Simulation summary

| crystal | symmetry | method | result |
|---|---|---|---|
| Co3Rh4Pt | P63/mmc | r2SCAN | mean atomic volume 13 Å3/atom |
| Mn3ZrS5 | C2/m, #12 | r²SCAN+rVV10 | heat of formation -1.3 eV per atom |
| scheelite-type CaMoO4 (114) | - | r2SCAN | E_surf 0.7 J/m2 |
| NaZnBi6 | P2_1/m, #11 | r²SCAN+rVV10 | ρ_calc 9.01 g/cm^3; decomposition energy ΔE_d (compound minus competing phases) 37 meV atom⁻¹; cohesive energy 2.33 eV per atom; DOS at E_F 0.18 per eV per atom |